Within r²SCAN+rVV10, Al-doped polar orthorhombic ZrO2 (Pca2₁) with Al on 6.25% of cation sites and charge-compensating vacancies on 1.56% of O sites ((111) film, 0% biaxial strain, Zr30Al2O63 SQS cell, single domain, axis 1 = long axis, axis 3 ∥ P (fluorite reference)) (remark: not checked against measurements) is found to have an elastic constant C44 of 69 GPa, an elastic constant C55 of 51 GPa and an elastic constant C66 of 92 GPa.

an intermediate of the gas-phase ligand exchange Ir(acac)(CO)2 + Si2H6 → IrH(CO)2 + CH3C(O)CHC(CH3)OSiH2SiH3 (singlet, whose only reacting bonds are the old Ir-O and the new Ir-H; acac: acetylacetonate) was studied in ωB97X-D3(BJ), where its Si-O distance (bond that the reaction forms) equals 3.06 Å and its Si-O Mayer bond order (bond that the reaction forms) equals 0.04.

Within r²SCAN+rVV10//rev-vdW-DF2, the reaction Mo(N(CH3)2)2* → Mo(CH3NCH2)(N(CH3)2)* + H* on Mo(110) (remark: the same calculation in rev-vdW-DF2 missed its lab check) is found to have an activation barrier from the adsorbed reactant of 0.84 eV.

an isolated Be⁰–Y⁰ atom pair (lowest electronic state found, interaction energy divided by the bare nuclear Coulomb repulsion) was studied in scalar-relativistic r²SCAN (remark: not checked against measurements), where its screening function (2.4 Å apart) equals -0.000843.

an O vacancy near the interface of amorphous Al2O3 on amorphous SiO2 (3.1 Å into the amorphous SiO2 from interface 1, at a site bonded to 2 Si) was studied in HSE (remark: one site in one model; includes a wider rearrangement of the stack; this method missed its lab check), where its effective correlation energy U (charge +1) equals -1.47 eV.

Within ωB97M-V//r²SCAN+rVV10, RuCp2 adsorbed on bare monoclinic ZrO2(-111) (coverage 0.75 per nm², intact) (remark: not checked against measurements) is found to have an adsorption energy (negative if bound) of -1.00 eV.

Within RPBE on r²SCAN geometries, vacancy-mediated Si diffusion in titanium carbide (space group #225) (substitutional on the C site, paired with V_C) (remark: not checked against measurements) is found to have a solute-vacancy binding energy (positive if they attract) of 0.09 eV.

Within r²SCAN+rVV10, the reaction O-H* + O-HfBr3* → (O)2HfBr2* + HBr (later ligand exchange; following O-H* + HfBr4 → O-HfBr3* + HBr; the grafted Hf is bonded to two O and one OH of the surface) on hydroxylated monoclinic HfO2(-111), with 2.3 terminal OH and 2.3 bridging OH per nm² (1.31 nm² cell) (remark: not checked against measurements; other bonds change too) is found to have a reaction energy (to the separated products) of 2.54 eV, a reaction energy (to the adsorbed products, before desorption) of 1.90 eV and a desorption energy of the gaseous product of 0.63 eV.